| formula | symmetry | case | method | remark | result |
|---|---|---|---|---|---|
| baddeleyite-type hafnium oxide | - | point defect N$_{i}$ | HSE06 hybrid DFT | N_i can rearrange into a lower defect; shallow levels aren't counted | highest stable charge state 3 e |
| InGaZnO4 | P2/m | Al on Zn's site next to interstitial F, an ordered alloy | HSE06 hybrid DFT | the host may rearrange around Al_Zn–F_i(+1); shallow levels aren't counted | highest stable charge state 1 e |
| monoclinic ZrO2 | P21/c | Mg on Zr's site | HSE06 hybrid DFT | the host may rearrange around Mg_Zr(+2); shallow levels aren't counted | highest stable charge state 2 e |
| silicon | - | P$_{Si}$–V$_{Si}$ pair | HSE06 hybrid DFT | shallow levels aren't counted | highest stable charge state 1 e; lowest charge at which the defect is stable -1 e |
| 4H-silicon carbide | - | B$_{C}$–B$_{C}$ pair | HSE06 hybrid DFT | shallow levels aren't counted | highest stable charge state 1 e; lowest charge at which the defect is stable -2 e |